When rhombohedral AuAg in No. 166 is calculated with revPBE, the N(E) within ~0.2 eV of E_F is 0.290 states/eV per atom and the mean Fermi speed is 13.18 10⁵ m/s.

We ran DFT-LDA on MoAlB MAB phase(001) in No. 63 (slab thickness = 6.2 Å) and found that its N(E) within ~0.2 eV of E_F is 0.697 states/eV per atom.

When C14 Laves phase ZrRu2(10-10) (slab thickness = 13.3 Å) is calculated with DFT (PBEsol), the N(E) within ~0.2 eV of E_F is 1.304 states/eV per atom.

When orthorhombic W2MoSi6(001) in No. 69 (slab thickness = 20.4 Å) is calculated with WC, the N(E) within ~0.2 eV of E_F is 0.307 states/eV per atom.